Computed values

[PBEsol] rhombohedral As1 Ga5 N4 (R3m): formation energy = -0.3 eV per atom
[WC] tetragonal In2 N4 Sn1 Zn1 (I4̄2m) (remark: doubtful: it includes the strain energy of another functional's geometry): formation energy = 0.0 eV per atom
[PET-OMAD-S (machine-learned potential)] monoclinic Al1 Hg2 (P2₁/m): formation energy = 0.0 eV per atom
[r2SCAN+SOC] orthorhombic Al3 Sc2 Zn1 (Pmm2) (remark: doubtful: it includes the strain energy of another functional's geometry): formation energy = -0.5 eV per atom
[LDA] orthorhombic Ge1 Lu2 Pd2 (Immm) (remark: doubtful: it includes the strain energy of another functional's geometry): formation energy = -0.9 eV per atom
[LDA] Ni3AuSn2 (P-3m1): formation energy = -0.1 eV per atom
[PET-OMat-S (machine-learned potential)] orthorhombic Ge4 Mo1 Ni2 Si4 W1 (C222): formation energy = 0.1 eV per atom
[HSE06] trigonal C1 Ti1 V1 (P3̄m1), 2 + 2 superlattice (remark: doubtful: it includes the strain energy of another functional's geometry): formation energy = -0.7 eV per atom
[LDA] monoclinic Mg1 S2 Se2 Zn3 (Pm) (remark: doubtful: it includes the strain energy of another functional's geometry): formation energy = -0.9 eV per atom
[MACE-MPA-0 (machine-learned potential)] tetragonal Nb1 Pt1 (P4/mmm): formation energy = -0.7 eV per atom
[r2SCAN] YTiGe (P4/nmm): formation energy = -0.8 eV per atom
[SevenNet-l3i5 (machine-learned potential)] WAg8 (I4/mmm): formation energy = 0.4 eV per atom